Calculated properties

According to PBE+U, tetragonal ZnCoPb2Se4 (P4/mmm) (remark: doubtful) has a largest local magnetic moment (spin contribution) of 1.420 μ_B.
According to SCAN, TiSb (Fm-3m) (remark: doubtful: it includes the strain energy of another functional's geometry) has a ΔE relative to P63/mmc of 184.3 meV per atom.
According to SevenNet-l3i5 (machine-learned potential), rhombohedral ZrAl2PbO6 (R32) has a cell volume per atom of 10.7 Å³ per atom.
At the MACE-MPA-0 (machine-learned potential) level, Ag2TaNbS6 (Pmc21) shows a bulk modulus B0 of 22 GPa.